Simulation summary

r2SCAN ΔSCF on r2SCAN+rVV10 geometries run on α-cristobalite SiO2(101) with 4.9 Q³ silanols/nm², Y atom (bonded to 15 C, and to O of the surface) of intact adsorbed Y(MeCp)3, coverage 0.61 × 10¹⁴ cm⁻² (remark: not checked against measurements; less sure for a transition metal in a compound) finished: core-level Y 3d5/2 binding-energy shift (relative to Y bonded to 15 C in gaseous Y(MeCp)3) = -0.33 eV, initial-state part of the Y 3d5/2 shift (relative to Y bonded to 15 C in gaseous Y(MeCp)3) = 0.23 eV, final-state (screening) part of the Y 3d5/2 shift (relative to Y bonded to 15 C in gaseous Y(MeCp)3) = -0.56 eV
PBEsol ΔSCF on r2SCAN+rVV10 geometries run on bare (111) surface of cubic bixbyite Y2O3, surface Y atom (bonded to 5 O; 0.8 Å below the surface's top heavy atom; one of 12 alike) (remark: its lab check passed, but had no case like this; less sure for a transition metal in a compound) finished: XPS chemical shift of Y 3d5/2 from the substrate component = 0.03 eV